First-principles data

Crystal	Case	Method	Remark	net growth per cycle (GPC) of Ru at 300 °C [atoms/nm²]	net growth per cycle (GPC) of Ru at 400 °C [atoms/nm²]
thermal ALD Ru on Ru(0001), pulse sequence Ru(C5H5)(CO)2(C2H5) → (CH3)3CNH2	doses: 10 Pa for 2 s then 100 Pa for 10 s, with 5 s purges	a mean-field microkinetic model on RPBE//rev-vdW-DF2 (worse than guessing on published processes)	this model missed its lab check; the model has no sink for the precursor's carbon, so any that stays limits growth; no growth of Ru, with solid C favoured; that may be false, as this functional puts deposition too far uphill	0.00	0.00